Simulation summary

Calculations on interstitial H near the interface of amorphous SiO2 on β-Ga2O3(-201) (5.2 Å into the β-Ga2O3 from interface 2, bonded to 1 O at charge +1, bonded to 2 Ga at charge -1) with HSE (remark: one site in one model; one charge is only metastable; the H stays a proton, with its electrons on the stack's own atoms; this method missed its lab check) yield a Fermi-level position of the +1/0 charge-state crossover above the β-Ga2O3 VBM of 4.60 eV, a transition level below conduction band of β-Ga2O3 (+1/0) of -0.41 eV, an E_t − E_v (+1/0), a-SiO2 of 5.00 eV and a depth of the (+1/0) defect level below the conduction band edge of amorphous SiO2 of 2.47 eV.
Calculations on Ti on Ga's site near the interface of amorphous Al2O3 on β-Ga2O3(-201) (2.3 Å into the β-Ga2O3 from interface 1) with r²SCAN (remark: one site in one model) yield a Fermi-level position of the +1/0 charge-state crossover above the β-Ga2O3 VBM of 3.01 eV.